{"formula": "NaCu2(SeO4)2(OH)2", "sg": "C2/m", "xc": "r²SCAN", "valence-band effective DOS at 300 K [cm^-3]": 7.7e+19, "splitting between the top valence band and the next same-spin band [eV]": 0.61, "splitting between the highest spin-up and highest spin-down valence states [eV]": 0.19}